Y3Ni7B2 (P63/mmc) / r2SCAN / average Bader charge of Y 1.54 e / average Bader charge of Ni -0.56 e / average Bader charge of B -0.36 e
ZrNi9Al2 (P4/mmm) / r2SCAN / shear modulus of elasticity 93.9 GPa / Young's modulus 243 GPa / Poisson's coefficient ν 0.29 / theoretical density 8.05 g/cm³ / bulk modulus under hydrostatic loading 197 GPa / elastic anisotropy index Aᵁ 0.78
Tl3Ce3InS8 (R-3m) / r2SCAN+rVV10 / net magnetization 0.018 T / spin polarization at the Fermi level 32 %
RbSbS2 (P-1) / r2SCAN+rVV10 / hole effective mass at 16° from the c* axis 2.6 mₑ / mh* (25° from b) 7.2 mₑ / hole effective mass mh* at 7° from [100] 11 mₑ
ThH2Cl2 (R-3m) / HSE06 / calculated lowest direct bandgap 4.24 eV / calculated band gap including spin-orbit coupling 3.67 eV / calculated minimum direct band gap with spin-orbit coupling 4.09 eV
UTeF (P-6m2) / r2SCAN / ⟨V_Bader⟩(U) 21.2 Å³ / ⟨V_Bader⟩(Te) 37.0 Å³ / ⟨V_Bader⟩(F) 12.0 Å³
PtAlCrO6 (P42nm) / r2SCAN / ρλ along the worst axis 589 ×10⁻¹⁶ Ω m² / degree of transport spin polarisation 100 %
CoRhIr (Imm2), Ir-193 Moessbauer spectrometry / r2SCAN / Ir Mössbauer isomer shift with respect to iridium metal 0.74 mm/s
C8H4O4Zn (P21/c) / r2SCAN+rVV10 shifted to the HSE06 gap / static refractive index n(0) 1.78 / electronic part of the relative permittivity (εel) 3.16 / index of refraction at 589 nm 1.82 / static electronic birefringence 0.194 / refractive-index anisotropy at 589 nm 0.211 / Abbe coefficient 25
Ni2AgGa2 (P4/mbm) / r2SCAN / D(EF) 0.44 per eV per atom
TiNi2Ru (P4/mmm) / r2SCAN / plasma frequency ωp 4.48 eV / square root of the mean-square Fermi velocity 3.82 ×10⁵ m/s / ρ0 × λ 10.2 ×10⁻¹⁶ Ω m² / minimum plasma frequency 4.31 eV / plasma frequency along the direction where it is highest 4.78 eV / electrical resistivity times electron mean free path (ρ·λ) for transport along the best axis 9.17 ×10⁻¹⁶ Ω m²
Mg(ClO3)2·6H2O (P21/c) / r2SCAN+rVV10 shifted to the HSE06 gap / principal index of refraction at λ = 589 nm with vibration direction 9° from c 1.46 / n (E ∥ b, λ = 589 nm) 1.57 / refractive index at 589 nm for light polarized almost perpendicular to the bc plane 1.57
Cs2SrCaF6 (P4/mmm) / HSE06 / calculated lowest direct bandgap 8.67 eV / calculated band gap including spin-orbit coupling 8.63 eV
SnSb2Te3 (P-3m1) / r2SCAN+rVV10 / Sn 5s electron count per atom (filled states) 1.7 / tin 5s band centre (filled states only, Fermi level at zero) -6.46 eV / Sn 5p electron count per atom (filled states) 2.1 / Sb 5s electron count per atom (filled states) 1.9 / antimony 5s band centre (filled states only, Fermi level at zero) -8.96 eV / Sb 5p electron count per atom (filled states) 2.9
Sc2MgGa (P4/mmm) / r2SCAN / B0 65 GPa
Ba2MgAg6Ga (R-3m) / r2SCAN (remark: metallic, and in good metals electrons carry most of the heat) / bulk-to-shear modulus ratio 3.37 / compressional wave velocity 3.18 km s⁻¹ / shear-wave speed cs 1.47 km s⁻¹ / Debye-averaged speed of sound 1.65 km s⁻¹ / Debye temperature 166 K / lower limit of lattice thermal conductivity 0.39 W/m·K